First-principles data

At the r²SCAN+rVV10 level, La/W co-doped tetragonal Hf0.5Zr0.5O2 (P42/nmc) with 12.5% La and 6.25% W on the cation sites (0 GPa, Hf13Zr13La4W2O64 quasirandom supercell, single configuration) (remark: the tetragonal cell is distorted, and is tetragonal only on average) shows an average QTAIM atomic charge of La of 2.16 e, an average QTAIM atomic charge of Hf of 2.72 e, an average QTAIM atomic charge of Zr of 2.69 e, an average QTAIM atomic charge of W of 3.15 e and an average QTAIM atomic charge of O of -1.33 e. According to transition-state theory with Eckart tunneling on PW6B95-D3(BJ)//ωB97X-D3(BJ) (ωB97X-V for some structures), the gas-phase reaction MoOCl4 + SiF(OH)(OSiH3)2 → Mo(OSiF(OSiH3)2)(OH)Cl4 (second reactant: a molecular model of a silanol beside a fluoride; surface modeled: silica) (remark: not checked against measurements) has a log10 of the high-pressure-limit rate constant (cm³ molecule⁻¹ s⁻¹) at 100 °C of -28.4, a log10 of the high-pressure-limit rate constant (cm³ molecule⁻¹ s⁻¹) at 200 °C of -26.0, a log10 of the high-pressure-limit rate constant (cm³ molecule⁻¹ s⁻¹) at 300 °C of -24.5 and a log10 of the high-pressure-limit rate constant (cm³ molecule⁻¹ s⁻¹) at 400 °C of -23.3. According to B2GP-PLYP-D3(BJ)//ωB97X-D3(BJ), the gas-phase ion-pair dissociation e⁻ + SbHF → SbF⁺ + H⁻ + e⁻ (remark: not checked against measurements) has an Eth (thermochemical, 0 K) of 10.53 eV. According to CCSD(T)//PBE0-D3(BJ), the gas-phase reaction [AlH2Me]2 → 2 AlH2Me (remark: not checked against measurements) has a ΔH_298K of dissociation of 145.2 kJ mol⁻¹. According to r2SCAN, the O-site Cl dopant in amorphous InGaZnO (In/Ga/Zn = 1/3/6) (site: O, original bonds: Zn 1.93/1.98/2.00/2.11 Å, Fermi level: CBM, reference states: ½Cl2 and ½O2) (remark: a learned potential made the glass; not checked against measurements; one site in one model; in a larger cell the conduction band may take its electrons) has a formation energy at charge -1 of 3.19 eV. At the r²SCAN+rVV10 level, the reaction [CHO2]* + Hf(NMe2)4 → NMe2* + [CHO2]Hf(NMe2)3 (Hf(NMe2)4 = tetrakis(dimethylamido)hafnium) at a full inhibitor layer of HCOOH (bound by HCOOH + OH* → CHO2* + H2O; 4.1 per nm²) on amorphous SiO2 surface with an OH density of 4.1 nm⁻² (surface cell area 1.45 nm²) (remark: not checked against measurements; one patch of a glass that a learned potential made; the slab has a lower form) shows an energy of the adsorbed products relative to the separated reactants of -1.90 eV and an E(separated products) − E(separated reactants) of -1.14 eV. According to HSE06 at r²SCAN's lattice, In_Si–N_Si in c-Si (charge state 0, C_3v symmetry) has an average N–Si bond length (3 bonds of the defect N, 64-site supercell, single k-point) of 1.916 Å. According to RPBE, NTa (P-6m2) (WC prototype, [0001] tensile loading, all other stresses zero) (remark: not checked against measurements; in r2SCAN an instability sets in before the peak) has a critical engineering strain εc at peak tensile stress of 30 %. According to PBEsol, rutile-phase TiO2 containing 2 Al in place of Ti and 1 vacant O site per 8 formula units (lowest-energy ordering found, (001) film commensurate with its RuO2 substrate, monoclinic Cm, ideal rutile axes chosen so that a ≤ b, single domain, mechanically clamped response at 0 K) (remark: the same calculation in r2SCAN+rVV10 missed its lab check; r2SCAN+rVV10 missed a lab check of how strain shifts anatase's soft mode; undoped rutile TiO2 comes out much too soft) has an out-of-plane induced polarization at 1 MV/cm (softer sense) of 6.58 μC cm⁻² and an electrostatic energy density stored at 1 MV/cm in the dielectrically softer direction along the film normal of 3.30 J/cm³. At the HISS level, a Ga dangling bond (backed by three As) near the interface of Al2O3 on In0.5Ga0.5As(110) (1.1 Å into the In0.5Ga0.5As from interface 1, the upper (110) face of In0.5Ga0.5As against Al2O3) (remark: one site in one model; one charge is only metastable; the same calculation in HSE06 failed its lab check on Si and SiC) shows a thermodynamic charge transition level ε(+1/0) referenced to the In0.5Ga0.5As valence band maximum of 1.18 eV, a thermodynamic charge transition level ε(+1/-1) referenced to the In0.5Ga0.5As valence band maximum of 1.12 eV and a thermodynamic charge transition level ε(0/-1) referenced to the In0.5Ga0.5As valence band maximum of 1.06 eV. At the RPBE//r²SCAN+rVV10 level, the ligand transfer F* + TiCl4 → Cl* + TiFCl3, which hands Cl to a top Zr atom (originally bonded to 5 F and 3 O) on F-terminated m-ZrO2(-111) (18.0 F nm⁻²) (1.33 nm² supercell) (remark: not checked against measurements; other bonds change too; the product has a lower form; the starting site has a lower form; the surface is metastable, as it has a lower form) shows an energy of reaction between the separated reactants and the separated products of 1.25 eV and an energy change on desorption of the gaseous product of -0.06 eV. At the HSE06 on r²SCAN geometries level, a Ga atom (bonded to 5 O; 3.97 Å from the defect) at an O vacancy holding one H (charge +1; as H on metal; the missing O was bonded to 1 In and 2 Ga; nearest metals Ga at 1.9 Å, In at 2.5 Å, Ga at 2.9 Å, Ga at 2.9 Å and Ga at 3.3 Å) in non-crystalline In–Ga–Zn oxide with [In]:[Ga]:[Zn] = 1:4:1 (remark: such values missed their lab check; a learned potential made the glass) shows a nuclear quadrupole coupling constant C_Q of ⁷¹Ga of -11.1 MHz. At the ωB97X-D3(BJ) level, gaseous Hf(tBu)Cl3⁻ (doublet, anion of: (tert-butyl)trichlorohafnium) shows a Hirshfeld spin on each Cl of 0.04. According to r2SCAN, interfacial O in the Ir(111)/N-TiN(111) coincidence interface (N-terminated TiN) (A = 1.02 nm² per solute, coincidence lattice of 16:13 surface meshes, azimuthal rotation 13.9°, TiN strained by 0.8% and 0.8%) (remark: not checked against measurements; an idealized interface, with no sites tried inside the TiN) has a solute segregation energy to the lowest-energy site from a substitutional site in bulk Ir (negative if bound) of -2.24 eV. According to rev-vdW-DF2, the band of the antisymmetric N-H stretch of weakly hydrogen-bonded NH2 bonded to Si (one mode per cell) at the reacting site after the step N-H* + SiH3(NiPr2) → N-SiH3* + HNiPr2 on β-Si3N4(0001) with NH2 and NH coverages of 6.0 and 6.0 nm⁻² (1.5 nm² surface cell) (remark: the product may have lower forms) has a mean bond distance of the stretching bonds of 1.021 Å. At the LDA level, a PtS2 bilayer with antiparallel layers shifting laterally from AbC AcB to AbC BaC stacking order (vertical pressure Pz = 8 GPa, site labels in bottom-up order, uppercase anions) (remark: not checked against measurements) shows a shear domain-wall energy per unit length in the FK model of 1.691 eV/nm, a FK-model line energy of a tensile stacking boundary of 2.813 eV/nm and a tensile domain wall thickness in the FK model of 2.70 nm. According to PBE0-D3(BJ)//ωB97X-D3(BJ), the H-loss channel forming PH(OH)⁻ in DEA to gaseous PH2(OH) (remark: not checked against measurements) has an Eth (thermochemical, 0 K) of 2.48 eV. According to optB88-vdW//r²SCAN+rVV10, a full inhibitor layer of benzoic acid (bound by PhCOOH → C7H5O2* + ½ H2) on bare Cu(111) (1.48 nm² cell, 5.4 molecules per nm²) (remark: r2SCAN+rVV10 missed its lab check on layers' densities and losses) has an average ΔE of reaction per molecule of -1.03 eV and a reaction energy of putting back the most weakly held molecule of -0.56 eV. According to ωB97M-V//ωB97X-D3(BJ), the gas-phase dissociation ZnCl(hfac)⁻ → ZnCl⁻ + hfac (hfac: hexafluoroacetylacetonato) (remark: not checked against measurements) has a fragmentation energy at 0 K of 4.33 eV. According to HSE06, a Bi_Ga center in wurtzite GaN (P63mc) (remark: spin-orbit coupling matters here, and is left out; the host's gap may be too narrow) has a (+2/+1) CTL above the VBM of 1.38 eV, a (+2/+1) CTL below the CBM of 1.83 eV, a (+1/0) CTL above the VBM of 2.01 eV and a (+1/0) CTL below the CBM of 1.20 eV. At the G0W0@r²SCAN + r²SCAN relaxation energies level, a Zn_Nb center in ferroelectric LiNbO3 (R3c) (remark: the host's gap is unsure; the carriers probably lie mostly on the host's atoms; not converged with the cell's size; not checked against measurements) shows a (+2/+1) CTL above the VBM of 1.20 eV. At the r2SCAN level, the O-site N dopant in amorphous InGaZnO (In/Ga/Zn = 3/1/1) (O site with Ga–O = 1.83 Å and In–O = 2.07, 2.20 Å before defect formation) (remark: a learned potential made the glass; not checked against measurements, and a related check on crystals missed; a single hole may be bound too weakly; one site in one model; in a larger cell the conduction band may take its electrons) shows a (0/-1) CTL below the CBM of -0.08 eV and a (0/-1) CTL above the VBM of 1.22 eV. According to r²SCAN ΔSCF on r²SCAN+rVV10 geometries, a Cl atom (bonded to Mo; one of 2 alike) of intact adsorbed MoOCl4 on clean α-Al2O3(0001) surface (0.73 nm⁻² coverage) (remark: not checked against measurements; partly dissociated, with a bond stretched by over 18%; a bond of the surface opens) has a Cl 2p3/2 initial-state shift vs. Mo-bound Cl in MoOCl4(g) of -0.40 eV. According to binary-encounter-Bethe (BEB) theory on Hartree-Fock orbitals with an ωB97M-V threshold, gaseous AlH2(tBu) (name: (tert-butyl)dihydridoaluminium) (remark: not checked against measurements) has a maximum total ionisation cross section by electron impact of 14.7 Å² and an electron energy at the ionization cross section maximum of 68 eV. At the r²SCAN+rVV10//rev-vdW-DF2 level, AlH2(CH3O)/Al3Ta(110) (Al-terminated) (remark: the same calculation in rev-vdW-DF2 missed its lab check) shows an Ead (negative = bound) of -2.78 eV and a formation energy (reference phases: Al(s), CH4(g), H2O(g), H2(g)) of -1.29 eV. According to PBE0-D3(BJ)/SMD//B3LYP-D4 with no outer waters and a literature proton hydration energy, the aqueous half-reaction [Cu(C2H7NO)(H2O)4]²⁺ + e⁻ ⇌ [Cu(C2H7NO)(H2O)2]⁺ + 2 H2O (ligand, in any protonation state: ethanolamine) (remark: the same calculation in ωB97M-V/SMD missed its lab check; the method's mean absolute error on like measurements is 0.38 V) has a standard electrode potential vs SHE of 0.36 V. At the RPBE//r²SCAN+rVV10 level, the etch step HBr(g) → Br (on 1 Ti) + H (on 1 Si and 1 Ti) (HBr breaking its H-Br bond) on bare C54-TiSi2(001) (1.57 nm² cell) (remark: not checked against measurements; the surface is metastable, as it has a lower form) shows a reaction energy referenced to the separated reactants of -1.57 eV. According to ωB97M-V//ωB97X-D3(BJ), gaseous MnH (name: manganese monohydride) (remark: a ground state's spin is unsure) has a Mn 4s weight in the hole orbital created by vertical ionization of 46 %, a H 1s weight in the hole orbital created by vertical ionization of 34 %, a share of the vertical-ionization hole orbital not accounted for by the isolated atoms' occupied shells of 19 % and a root-mean-square radius of the orbital emptied on vertical ionisation of 1.9 Å. According to scalar-relativistic MP2, an isolated pair of neutral Co and Pb atoms (lowest electronic state found, relative to the separate atoms) (remark: not checked against measurements; lacks spin-orbit coupling, which matters here) has a two-body interaction energy at 1 Å separation of 189.3 eV, a two-body interaction energy at 1.1 Å separation of 121.4 eV and a two-body interaction energy at 1.2 Å separation of 78.17 eV. At the r²SCAN+rVV10//rev-vdW-DF2 level, Mo(110): cyclo[C(CH2CH3)CH2CH2CH2CH2CH]* → cyclo[C(CH2CH3)CH2CH2CH2CHCH]* + H* (remark: the same calculation in rev-vdW-DF2 missed its lab check) shows a forward activation barrier from the adsorbed reactant of 0.18 eV and an apparent activation barrier, referenced to the gas-phase reactant of -1.68 eV. According to ωB97M-V/SMD//B3LYP-D4, the aqueous oxidation of the Ga-Sb bond of GaCl2(H2O)-SbH2 (a cluster model of GaSb) by H2O2 (3 further explicit waters, etchant at 1 mol/L, multistep oxidation) (remark: this method missed its lab check; probably too high, as this functional overestimates saddles with a long O-O bond; includes the metal's uptake of water; the metal may hold too few waters) has a Gibbs energy of the first transition state relative to the separated reactants (Sb-O forms, O-O breaks and 4 H transfers, 25 °C) of 111.2 kJ/mol. At the HSE06 level, a Vac_Sn center in cassiterite (O2Sn) (charge -2, spin 1, about Ci symmetry, nucleus: Sn with 6 O at 1.93 to 2.12 Å, 2.1 Å from the atom with the most spin, mean of 2 alike) (remark: this charge is never the stable one; the isotropic part lacks core polarization) shows a smallest-magnitude ¹¹⁹Sn A-tensor principal component of 76.2 MHz, a ¹¹⁹Sn HFC tensor principal value (second largest in magnitude) of 77.2 MHz and a tin-119 hyperfine tensor eigenvalue with the largest absolute value of 86.1 MHz.